formula & system & theory & remark & harmonic frequency calculated in the 72-atom host supercell with one k-point [cm^-1] \\
\hline
low quartz (silicon(IV) oxide) & magnesium atom occupying a silicon lattice site next to an interstitial hydrogen atom (Mg_Si–Hᵢ), charge -1, C1 symmetry, local vibrational mode: the 2nd highest of 3, a bend or wag of H across its bond to O, in a phonon gap & PBEsol at r²SCAN's lattice & its lab check passed, but had no case like this & 987 \\